r2SCAN run on SnS2, sheet finished: EA = 5.1 eV
HSE06 run on ZnCdCa2Se4 in Amm2 (remark: doubtful: it includes the strain energy of another functional's geometry) finished: ΔE vs. I-42m order = 8.955 meV per atom
r2SCAN run on In4HgAs4Se in R3m, +0.75% [0001]/[1-100] shear strain finished: E_strain = 0.110 meV per atom, shearing stress = 0.165 GPa
PBEsol run on RuGd3O7 in Cmcm, -2.25% equibiaxial strain in (010) finished: magnetic moment = 2.2 μ_B/atom
HISS run on GaPdBa in P2_1/c finished: DOS near EF (about ±0.4 eV) = 0.508 states/eV per atom
r2SCAN run on Pd5Mn in Amm2, -0.75% uniaxial strain parallel to [100] finished: magnetic moment = 0.0 μ_B/atom
RPA@r²SCAN run on V5RuSi2 in P-4m2 finished: E_form = -0.5 eV per atom
LDA run on B2 IrAl in Pm-3m, +2% uniaxial strain along [110] finished: DOS near EF (about ±0.2 eV) = 0.364 states/eV per atom, ⟨vF⟩ = 3.795 10⁵ m/s, E_strain = 5.727 meV per atom, longitudinal stress in uniaxial tension (+) or compression (−) = 6.485 GPa
PET-MAD-S 1.6+D3(BJ) (machine-learned potential) run on VGaO4 in I4_1/amd finished: average volume per atom = 11 Å^3/atom
PBEsol run on RbKSc2S4 in P-6m2 finished: E_form = -1.8 eV per atom
r2SCAN run on Ga4ZnMnO8 in F-43m, +2% equibiaxial strain in (111) finished: electron band mass = 0.25 m₀
PET-OMat-S (machine-learned potential) run on CrRhNi6 in P4/mmm finished: θD from elastic constants = 451.7 K